Calculations on Ti4AgC2Sb (P-6m2) with DFT-r2SCAN yield a density of states within about 0.2 eV of the Fermi energy of 0.563 states/eV per atom.